Calculated properties

1,3-dimethylimidazol-2-ylidene adsorbed on hydroxylated monoclinic HfO2(-111), with 2.3 terminal OH and 2.3 bridging OH per nm², coverage 0.76 per nm², intact
functional: r2SCAN+rVV10
min. d(C–Hf), adsorbate C to surface Hf: 2.49 angstrom
largest change in carbon-nitrogen bond length on adsorption: 0.012 angstrom